First-principles data

When MgIrP [P-62m, hexagonal] is calculated with DFT (r2SCAN), the unit cell dimension a is 6.363 Å and the cell parameter along the c axis is 3.741 Å.

We ran rVV10 on copper substituting for germanium (CuGe) in MnGaGe [P4/nmm, tetragonal] (substitution level 1/8) and found that its density of states within about 0.4 eV of the Fermi energy is 0.413 states/eV per atom, its spin polarization near EF is -23.64 % and its maximum local spin moment is 1.959 Bohr magnetons.

We ran DFT-PBEsol on Ba6Sr2Pd [Fm-3m, cubic] and found that its longitudinal wave speed cL in a polycrystal is 2.208 km/s, its speed of sound (shear waves, polycrystal) is 1.221 km/s and its Debye temperature from elastic wave velocities is 107.4 K.

We ran DFT-PBEsol on CrPdP(10-10) surface [P-62m, hexagonal] (10.9 Å thick film) and found that its mean NN distance is 2.382 Å, its film thickness measured between the outermost atomic centers is 9.427 Å and its smallest interatomic separation is 2.315 Å.

When a 2D sheet of HgHI [P1, triclinic] (thickness of 2 layers) is calculated with HSE06+D3, the electron band mass is 0.30 m0.

When ZrPtSe3Te [Cm, monoclinic] is calculated with BEEF-vdW, the density of states within about 0.4 eV of the Fermi energy is 0.248 states/eV per atom.

When Cu substituting for Ni in W2RuNi [P4/mmm] (1 in 8) is calculated with DFT (r2SCAN) (remark: doubtful: the average over energy may be far from the value at the Fermi level itself, and can even change the other way), the density of states within about 0.4 eV of the Fermi energy is 0.552 states/eV per atom.

When CdVO3 [P-1, triclinic] is calculated with r²SCAN+D3(BJ) (remark: doubtful), the Debye temperature from elastic wave velocities is 227.4 K.

When BaLa4 [I4/mmm] is calculated with PET-OMat-S (machine-learned potential), the bulk modulus B is 18 GPa.

We ran DFT (r2SCAN) on lead substituting for indium (PbIn) (site 1 of 4) in In4GaAl2N7 [Cm, monoclinic] (substitution level 1/8) and found that its unit cell dimension a is 14.76 Å, its unit-cell edge length b is 3.350 Å, its cell parameter along the c axis is 8.306 Å, its average distance from the dopant site to its 4 nearest neighbors is 2.248 Å and its lattice volume change on a per-atom basis is 1.729 %.

We ran DFT-PBEsol on a neutral strontium interstitial (Sr_i) in Sr2AuAl7 [P4mm, tetragonal] (periodic cell with 40 atoms) and found that its density of states within about 0.4 eV of the Fermi energy is 0.311 states/eV per atom.

We ran RS-DDH on Ga6NP5 [C222, orthorhombic] and found that its calculated maximum gap around the Fermi energy is 1.522 eV and its calculated gap between the highest occupied and lowest unoccupied levels is 1.522 eV.

We ran DFT-PBEsol on Y4HfRh5(110) surface [P4/mmm, tetragonal] (7.0 Å thick film) and found that its specific surface energy is 1.50 J/m^2.

We ran DFT (r2SCAN) on RbCaVI4Cl2 [C2] and found that its magnetic moment per atom is 0.22 μB/atom.

We ran DFT (r2SCAN) on a neutral manganese interstitial (Mn_i) in RbMnO6I [P312, trigonal] (periodic cell with 27 atoms) and found that its maximum host-atom displacement is 0.540 Å.

We ran DFT-PBEsol on chlorine substituting for iron (ClFe) (4-fold site) in cubic iron(II,III) oxide (substitution level 1/12) (remark: doubtful: the cell isn't fully relaxed) and found that its substitution energy E_sub is 3.24 eV.

We ran DFT-PBEsol on TaRhP [Pnma, orthorhombic] and found that its density of states within about 0.4 eV of the Fermi energy is 0.588 states/eV per atom.

When Ti2NiP [P2_1/m, monoclinic] is calculated with MACE-MPA-0 (machine-learned potential) (remark: without LO-TO splitting), the highest Γ-point phonon frequency is 334 1/cm.

We ran r²SCAN+rVV10 on Fe2Co2Ge(0001) surface [R-3m, rhombohedral] (12.4 Å thick film) and found that its density of states within about 0.2 eV of the Fermi energy is 0.430 states/eV per atom, its spin polarization near EF is -20.44 % and its maximum local spin moment is 3.152 Bohr magnetons.

We ran DFT (r2SCAN) on antimony substituting for sulfur (SbS) in K2WO3S [P-1, triclinic] (substitution level 1/4) and found that its calculated maximum gap around the Fermi energy is 1.500 eV and its calculated gap between the highest occupied and lowest unoccupied levels is 0.800 eV.

When InAlSe2 [Cc, monoclinic] is calculated with DFT (LDA), the electron band mass is 0.26 m0.

We ran HSE06+D3(BJ) on a 2D sheet of TiSnTaS6 [Cm, monoclinic] (thickness of 2 layers) and found that its density of states within about 0.2 eV of the Fermi energy is 0.207 states/eV per atom.

When a neutral oxygen-site vacancy (VO) (site 2 of 4) in sodium orthotitanate [P-1, triclinic] (supercell size: 36 atoms, reference: pure elements) is calculated with DFT-PBEsol, the ΔEf is 5.60 eV.

We ran vdW-DF2 on BaCu2GeS3Se [P1, triclinic] and found that its calculated maximum gap around the Fermi energy is 0.869 eV and its calculated gap between the highest occupied and lowest unoccupied levels is 0.869 eV.